Task: estimate the r²SCAN result for the CsCl-type RhAl(110) / 8 F atoms per nm² / CsCl-type RhAl(110) junction (listed from the bottom up, close-packed rows parallel) (remark: an idealized interface; a lower structure may exist).
Answer: mean net Bader charge on interlayer F -0.95 e, min. F-Al interatomic distance, d_min 1.75 Å and min. F-Rh interatomic distance, d_min 2.23 Å